Computed values

| Crystal | System | Method | Remark | Result |
|---|---|---|---|---|
| a-InGaZnO₄ with 6.9 OH/nm² | reaction O-Zr(NMe2)3* + H2O → O-Zr(NMe2)2(OH)* + HNMe2 (co-reactant's ligand exchange; following O-H* + Zr(NMe2)4 → O-Zr(NMe2)3* + HNMe2; the grafted Zr is bonded to one O and one OH of the surface), lateral cell area of 1.16 nm² | r²SCAN+rVV10 | one patch of a glass that a learned potential made | Bader charge on the reacting Zr atom in the transition state 2.54 e; Bader charge on the reacting N atom in the transition state -1.26 e; Bader charge on the reacting O atom in the transition state -1.24 e; Bader charge on the reacting H atom in the transition state 0.56 e |
| bare Ru(0001) surface | Si atom (bonded to 4 O) of intact adsorbed Si(OEt)4, θ = 0.99 nm⁻² | RPBE ΔSCF on r²SCAN+rVV10 geometries | not checked against measurements; the hole is probably overscreened in this small cell | core-level Si 2p3/2 binding-energy shift (relative to Si bonded to 4 O in gaseous Si(OEt)4, after adding the adsorbate-free surface's work function) 0.88 eV |